DFT results

crystal, case, theory, remark, "relative energy of the parent bulk polymorph, referenced to bulk monoclinic P21/c [meV per cation]"
"freestanding (101)-oriented Hf0.5Zr0.5O2 thin film 8 cation layers thick, cut from the ferroelectric orthorhombic Pca2_1 phase", "P along c, Hf and Zr ordered on alternate planes, Cl substituted for 1 O per 37 Å² on each face, 2 Cl per O removed", one-shot HSE06 on r2SCAN+rVV10 orbitals and geometries, not checked against measurements, 66.1